We ran GGA-PBEsol on rhombohedral lithium gallium telluride in R-3m (in the InGaTe2 lattice) and found that its density of states within about 0.2 eV of the Fermi level is 0.456 states/eV per atom and its mean Fermi velocity is 3.811 10⁵ m/s.